Computed values

- SrLaO2Br (space group Cmcm): r2SCAN principal component of the electric field gradient at the strontium site 9.34 ×10²¹ V/m², ηQ(Sr) 0.12, Sr quadrupolar coupling constant CQ (absolute value) 68.9 MHz, highest pure quadrupole resonance frequency of strontium 11.5 MHz, principal component of the electric field gradient at the lanthanum site 17.2 ×10²¹ V/m², ηQ(La) 0.15
- iridium monoboride (space group P63/mmc): r2SCAN principal component of the electric field gradient at the boron site 0.98 ×10²¹ V/m², ηQ(B) 0.00, B quadrupolar coupling constant CQ (absolute value) 0.962 MHz, highest pure quadrupole resonance frequency of boron 0.481 MHz
- PrAg2Si2 (space group I4/mmm): r2SCAN principal component of the electric field gradient at the silver site -3.71 ×10²¹ V/m², ηQ(Ag) 0.00, principal component of the electric field gradient at the silicon site 0.92 ×10²¹ V/m², ηQ(Si) 0.00
- Ce2Fe17N3 (space group R-3m): r2SCAN principal component of the electric field gradient at the nitrogen site -2.67 ×10²¹ V/m², ηQ(N) 0.12, N quadrupolar coupling constant CQ (absolute value) 1.32 MHz, highest pure quadrupole resonance frequency of nitrogen 1.03 MHz
- CaFeAgP (space group P4/nmm): r2SCAN principal component of the electric field gradient at the calcium site -1.81 ×10²¹ V/m², ηQ(Ca) 0.04, Ca quadrupolar coupling constant CQ (absolute value) 1.78 MHz, highest pure quadrupole resonance frequency of calcium 0.382 MHz, principal component of the electric field gradient at the iron site 0.96 ×10²¹ V/m², ηQ(Fe) 0.28
- Ag2PtO4 (space group C2/m): r2SCAN principal component of the electric field gradient at the silver site -8.87 ×10²¹ V/m², ηQ(Ag) 0.17
- Sc4C2P (space group Cmcm): r2SCAN principal component of the electric field gradient at the carbon site 0.38 ×10²¹ V/m², ηQ(C) 0.86, principal component of the electric field gradient at the phosphorus site -3.25 ×10²¹ V/m², ηQ(P) 0.35
- DyCr2Si2 (space group I4/mmm): r2SCAN principal component of the electric field gradient at the chromium site 2.06 ×10²¹ V/m², ηQ(Cr) 0.00, Cr quadrupolar coupling constant CQ (absolute value) 7.47 MHz, highest pure quadrupole resonance frequency of chromium 3.73 MHz, principal component of the electric field gradient at the silicon site 1.86 ×10²¹ V/m², ηQ(Si) 0.00
- Ba2Cu4InGe3 (space group P-4m2): r2SCAN principal component of the electric field gradient at the barium site 3.45 ×10²¹ V/m², ηQ(Ba) 0.62, Ba quadrupolar coupling constant CQ (absolute value) 19.7 MHz, highest pure quadrupole resonance frequency of barium 10.5 MHz, principal component of the electric field gradient at the indium site -9.83 ×10²¹ V/m², ηQ(In) 0.00
- Cs2Ru2OF10 (space group P2/c): r2SCAN principal component of the electric field gradient at the cesium site -4.23 ×10²¹ V/m², ηQ(Cs) 0.85, Cs quadrupolar coupling constant CQ (absolute value) 0.351 MHz, highest pure quadrupole resonance frequency of cesium 0.069 MHz, principal component of the electric field gradient at the ruthenium site -5.24 ×10²¹ V/m², ηQ(Ru) 0.33
- TaVIr2 (space group P4/mmm): r2SCAN principal component of the electric field gradient at the vanadium site 2.16 ×10²¹ V/m², ηQ(V) 0.45, V quadrupolar coupling constant CQ (absolute value) 2.71 MHz, highest pure quadrupole resonance frequency of vanadium 0.569 MHz
- TlSrMnCl5 (space group C2/c): r2SCAN+U+rVV10 principal component of the electric field gradient at the thallium site 14.0 ×10²¹ V/m², ηQ(Tl) 0.34, principal component of the electric field gradient at the strontium site -5.69 ×10²¹ V/m², ηQ(Sr) 0.06, Sr quadrupolar coupling constant CQ (absolute value) 42.0 MHz, highest pure quadrupole resonance frequency of strontium 6.99 MHz